First-principles data

- Ca2TiRh4As3 (P-4m2): r2SCAN lattice parameter a 4.049 angstrom, c-axis length 10.78 angstrom
- HfTa2Al2, film, in (100) orientation,, about 11 Å thick (on the ordered crystal's own axes), with Mg for the outermost Al: HSE06 WF 3.80 eV
- LiBaGaP2(110) (C2/m), 7.6 Å film: HSE06 conduction band minimum below the vacuum level 2.78 eV
- HfZrCTe (P6_3mc), C_i^0 defect, 32-atom cell, from the pure elements: r2SCAN ΔEf 1.95 eV
- MnCuGa (P-62m), (10-10) surface, 8.1 Å film: r2SCAN average DOS within approximately ±0.2 eV of the Fermi level 0.477 states/eV per atom, near-EF spin polarization -30.71 %, largest local spin magnetic moment μ_spin 4.122 μB
- RbAgO2 (C2/c), P_O defect, 1 in 16: PBEsol net magnetic moment of the simulation cell (spin only) 1 μB, largest local spin magnetic moment μ_spin 0.423 μB
- FeGa3 (P42/mnm): RS-DDH computed max. energy gap near EF 0.723 eV, computed energy gap between occupied and unoccupied states 0.723 eV
- Hf4Ta4Mn3Ru5 (P-43m): HSE06 computed band gap 0.00 eV
- MgCd2Zn3Se6 (Cm), Ga_Cd defect (site 2 of 2), 1 in 6: PET-OMat-S (machine-learned potential) ΔE_sub 0.63 eV
- Hf2Nb2Ti3C7 (R-3m): optB88-vdW average DOS within approximately ±0.4 eV of the Fermi level 0.226 states/eV per atom
- Cu2SiS3, film, in (010) orientation,, about 11 Å thick (on the ordered crystal's own axes), with Se for the outermost S: TASK computed band gap 0.74 eV
- Ba2LaRuS5O (I4mm): HSE06 (remark: not the ground state; doubtful: it includes the strain energy of another functional's geometry) mixing energy relative to Ba2LaRuO6 and Ba2LaRuS6 in the Fm-3m structure -1.479 meV per atom